## NaLaHfSnO6 [I-4]
DFT (PBEsol) results
remark: doubtful: the cell and its end members may not have kept one structure
mixing enthalpy with respect to I-42m NaLaHf2O6 and I-42m NaLaSn2O6: -11.91 meV per atom